Simulation summary

SnGeSe2Te2 (space group P1); GW (G₀W₀@r²SCAN); onset energy of strong light absorption (abs. coeff. 10/μm) 2.015 eV; power reflection coefficient at 589 nm 39.20 %; refractive index at 589 nm 4.236; extinction coefficient k at 589 nm 0.674; refractive index at 193 nm 1.788; extinction coefficient k at 193 nm 2.297
K5AuBi2 (space group R-3m), neutral potassium-on-gold antisite (KAu), 32-atom cell; r²SCAN; average displacement of first-nearest-neighbor atoms away from the defect site 0.207 angstrom; max. displacement of host atoms 0.694 angstrom
Ba3Au (space group R-3m), (11-20) face, 9.2 Å film; HSE; vacuum work function 2.34 eV
MgIn5O8 (space group F-43m); SevenNet-0 (machine-learned potential); isotropic shear modulus μ (Hill approximation) 38.71 GPa; VRH Young's modulus 105.7 GPa; C11 172.7 GPa; C12 110.0 GPa; C44 44.56 GPa; highest zone-center phonon frequency of the computed cell 481.0 cm⁻¹
TiMoCu (space group P4/nmm), (100) surface, 7.8 Å film; MACE-MPA-0 (machine-learned potential); surface energy σ 2.42 J/m2
VNi3 (space group P6_3/mmc); LDA (remark: doubtful: it includes the strain energy of another functional's geometry); E_form -0.26 eV/atom
VSnS2Se2 (space group P2/m), 2D sheet, 2 layers; LDA (remark: doubtful: the cells may differ in a second way, such as a distortion that only some of them made, so their differences needn't come from the stated change); density of electronic states g(E) within roughly 0.2 eV on either side of the Fermi level 0.551 states/eV per atom; degree of spin polarisation around E_F 9.28 %; largest local magnetic moment (spin contribution) 0.359 Bohr magnetons
Mn3FePdNi5 (space group Pmm2); LDA (remark: doubtful: it includes the strain energy of another functional's geometry); alloy formation enthalpy from the Pmmm parent compounds Fe4PdNi5 and Mn4PdNi5 5.091 meV atom⁻¹
Ba2HfSe4 (space group I4/mmm); PET-OMAD-S (machine-learned potential); bulk modulus B_0 51 GPa
Pt3SSe3Te2 (space group Cm), neutral tellurium-on-selenium antisite (TeSe) (site 1 of 3), 27-atom cell; HSE06+D3(BJ); density of electronic states g(E) within roughly 0.4 eV on either side of the Fermi level 0.146 states/eV per atom
HCuOF (space group P2_1/c), silver substitutional on copper (AgCu), 1 in 8; r²SCAN0; calculated width of the largest electronic gap close to E_F 3.764 eV; calculated electronic gap between occupied and empty levels 3.764 eV; total spin magnetic moment of the cell 0.000 Bohr magnetons; largest local magnetic moment (spin contribution) 0.815 Bohr magnetons
TaMo3Ge4Si4 (space group Pm), neutral carbon interstitial (C_i), 24-atom cell, from the pure elements; PET-OMat-S (machine-learned potential); defect formation energy 2.67 eV
LaGe5 (space group Immm); HSE; density of electronic states g(E) within roughly 0.4 eV on either side of the Fermi level 0.346 states/eV per atom
MnFe3 (space group I4/mmm), (100) face, 3.4 Å film; GGA-PBEsol; vacuum work function 4.65 eV
cubic V3Si; GGA-PBEsol; density of electronic states g(E) within roughly 0.4 eV on either side of the Fermi level 1.260 states/eV per atom
BeHgGeSe4 (space group I-4), boron substitutional on germanium (BGe), 1 in 5; r²SCAN; unit cell dimension a 5.672 angstrom; unit-cell parameter c 10.27 angstrom; avg. dopant–NN distance (4 neighbors) 2.084 angstrom; relative variation of the volume per atom -2.904 %
Fe3Ni4Ga (space group I4/mmm); SevenNet-l3i5 (machine-learned potential) (remark: without LO-TO splitting); highest optical phonon frequency at Γ 261 cm⁻¹
VCl2I (space group Cmcm); rVV10; average volume per atom 27.9 Å3/atom
Pd6SnTe2 (space group P-62m); GGA-PBEsol; unit cell dimension a 7.476 angstrom; unit-cell parameter c 3.191 angstrom; crystallographic density D_x 10.88 g/cc; average nearest-neighbor distance 2.691 angstrom; closest atom–atom distance 2.652 angstrom; vs measured: Pd6SnTe2 (kojonenite, I4/mmm): density 10.07 g/cm³ (calculated from X-ray cell)
TaCo4Ag (space group F-43m), copper substitutional on silver (CuAg), 1 in 4; GGA-PBEsol (remark: doubtful); total spin magnetic moment of the cell 11.34 Bohr magnetons
HgGa4As4S (space group Cm); HSE; calculated width of the largest electronic gap close to E_F 1.134 eV; calculated electronic gap between occupied and empty levels 1.134 eV
Sr2Cu3NiAs4 (space group P-4m2), neutral arsenic vacancy (VAs) (site 2 of 3), 30-atom cell, from the pure elements; r²SCAN+rVV10; defect formation energy 0.70 eV
Na2CdSTe (space group P3m1), aluminum substitutional on cadmium (AlCd), 1 in 9; r²SCAN; unit cell dimension a 4.609 angstrom; unit-cell parameter c 7.196 angstrom; average distance from the dopant site to its nearest neighbor 2.239 angstrom; relative variation of the volume per atom 0.397 %
Ag2Sn, (100) thin film, about 7 Å thick, with In for the outermost Sn; HISS; vacuum work function 3.92 eV